First-principles data

At the r²SCAN+rVV10 level, a Pca2_1 HfO2 (111) slab in vacuum (5 cation layers) (polar axis c, with 2 × (OH⁻ added on the positive face and H⁺ added on the negative face) per 45 Å² cell) (remark: not checked against measurements) shows an average bond length in cation layer 1 from the positive polar surface of 2.112 Å, an average bond length in cation layer 2 from the positive polar surface of 2.139 Å, an average bond length in cation layer 3 from the positive polar surface of 2.137 Å, an average bond length in cation layer 4 from the positive polar surface of 2.137 Å and an average bond length in cation layer 5 from the positive polar surface of 2.112 Å. According to HSE06 on r²SCAN geometries, an O atom (of a hydroxyl; neighbours Ga at 1.83 Å (which has 4 O); H at 0.969 Å; 0.97 Å from the defect) at interstitial H (charge -1; as a hydroxyl; nearest metals Ga at 2.3 Å, Ga at 2.8 Å, In at 3.3 Å, In at 3.3 Å and In at 3.6 Å) in amorphous phase of InGaZnO4 (270 K/ps quench) (remark: such values missed their lab check; a learned potential made the glass; metals trap two of the electrons, and in HSE06 such forms are almost never as stable as charge +1) has a ¹⁷O quadrupole coupling C_Q (eQV_zz/h) of -7.19 MHz and a ηQ of 0.88. At the ωB97X-D3(BJ) level, the saddle point for the gas-phase B(CH3)3 + H → B(CH2)(CH3)2 + H2 abstraction reaction (doublet path) shows a r_C–H (breaking bond) of 1.31 Å, a Mayer bond order for the C-H bond being cleaved of 0.52, a H–H bond-forming distance of 0.99 Å and a Mayer bond-order index for the developing H-H bond of 0.41. According to ωB97X-D3(BJ), the reactant complex of the gas-phase abstraction WO2Cl2 + CH3 → WO2Cl + CH3Cl (doublet) has a S_rel (298 K, 1 bar, separated reactants as zero) of -126.2 J/(mol K), a W–C bond length (additional bond between the reactants) of 2.79 Å, a Mayer bond order of the extra tungsten–carbon bond connecting the two reactant fragments of 0.29, a sum of Hirshfeld charges on the atoms of the first reactant of -0.12 e and a fragment spin population of reactant 1 of 0.22. At the HSE level, an O vacancy near the interfaces of Hf0.5Zr0.5O2 over SiO2 on Si(001) (0.1 Å into the amorphous Hf0.5Zr0.5O2 from interface 2, the first interface of SiO2 with Hf0.5Zr0.5O2, total charge 0, reaction: the O vacancy + H2 → 2 H on its cations) (remark: one path at one site in one model; an end point may not be fully relaxed; not checked against measurements) shows a relative energy of the initial state (zero: separated neutral site and H2 gas molecule) of 1.19 eV, an ETS relative to neutral site + H2(g) of 1.40 eV and a ΔEFS vs. neutral site + H2(g) of -0.59 eV. According to optB88-vdW//rev-vdW-DF2, the surface dissociation step AlH(CH3)Cl* + * → Al(CH3)Cl* + H* on Al/Ir-terminated IrAl(110) (remark: the same calculation in rev-vdW-DF2 missed its lab check; a bond is so stretched that an adsorbate may be little more than its pieces; no saddle was found on the path) has an energy of the highest point on the proposed path relative to the adsorbed reactant of 0.23 eV. At the HSE level, Cu2 In1 Y2 [P4/mbm] (r2SCAN structure) shows a ballistic conductance per unit area across the (001) plane of 0.640 ×10¹⁵ S/m², a ballistic conductance per unit area across the (100) plane of 0.444 ×10¹⁵ S/m², a ballistic conductance per unit area across the (110) plane of 0.426 ×10¹⁵ S/m², a ballistic conductance per unit area across the (101) plane of 0.651 ×10¹⁵ S/m² and a ballistic conductance per unit area across the (111) plane of 0.635 ×10¹⁵ S/m². At the r²SCAN with HSE06 band edges level, a C atom occupying a N lattice site in ordered Sc0.125Al0.875N [Cm] (an ordered alloy, on the 4b site with 3 Al + 1 Sc neighbours at a mean 1.91 Å) (remark: a charge may not be stable; an unsure finite-size correction; the carriers may be the host's own; the host's gap may be too narrow; this method missed its lab check) shows a transition level (5+/4+) above Ev of 0.22 eV and a transition level (5+/4+) below Ec of 5.13 eV.